D022 vanadium trialuminide by PET-OMat-S (machine-learned potential) => average volume per atom 14.7 Å³/atom